Calculated properties

With r2SCAN meta-GGA, we obtain for LuZr2As3 (space group Fmmm) a shear elastic modulus of 66 GPa and a Young modulus of 166 GPa.
With r2SCAN meta-GGA, we obtain for Zr2N2Te (space group P63/mmc) a shear elastic modulus of 66 GPa and a Young modulus of 172 GPa.
Calculations on HfGeSe (space group P4/nmm) with r2SCAN+rVV10 yield a shear elastic modulus of 82 GPa and a Young modulus of 200 GPa.
With r2SCAN meta-GGA, we obtain for Sc3CoC4 (space group Immm) a shear elastic modulus of 132 GPa and a Young modulus of 318 GPa.